Computed values

According to PBEsol, a (11-20)-oriented trigonal CsMnBiCl₆ surface (space group P312) (13.7 Å film) has a magnetic moment per atom of 0.6 μB per atom.
According to HSE03, a (010)-oriented orthorhombic PuNiC₂ surface (space group Amm2) (6.8 Å film) has a magnetic moment per atom of 1.4 μB per atom.
At the r2SCAN level, a (001)-oriented monoclinic Ir₂Co₅ surface (space group C2/m) (16.8 Å film) (remark: doubtful: two programs disagree under PBEsol) shows a magnetic moment per atom of 1.7 μB per atom.
According to r2SCAN, LuCrO4 (space group I41/amd) has a magnetic moment per atom of 0.2 μB per atom.
According to rev-vdW-DF2, monoclinic Hf₂VS₂Se₄ (space group Cm) has a magnetic moment per atom of 0.1 μB per atom.
According to PBEsol, a (10-10) surface slab of Fe₂Ge (about 11 Å thick) has a magnetic moment per atom of 1.4 μB per atom.
According to r²SCAN+D3(BJ), trigonal Li₂RuBr₆ (space group P-31m) has a magnetic moment per atom of 0.2 μB per atom.
According to HISS, the (11-20) surface of CoNiCu2 (space group R-3m) (4.9 Å film) (remark: doubtful: the cells may be in different spin or electronic states, so their differences needn't come from the stated change) has a magnetic moment per atom of 0.7 μB per atom.
At the HSE06 level, the (11-20) surface of BaIr (space group R-3m) (8.7 Å film) shows a magnetic moment per atom of 0.3 μB per atom.
At the r2SCAN level, a (101)-oriented tetragonal Hf₅Fe₄Al surface (space group P4/mmm) (12.2 Å film) shows a magnetic moment per atom of 0.4 μB per atom.
At the r2SCAN level, a (101)-oriented tetragonal MoFe₄ surface (space group I4/m) (7.9 Å film) (remark: doubtful) shows a magnetic moment per atom of 1.9 μB per atom.
At the r2SCAN level, a (100)-oriented tetragonal CoPt₂ surface (space group I4/mmm) (5.4 Å film) shows a magnetic moment per atom of 1.0 μB per atom.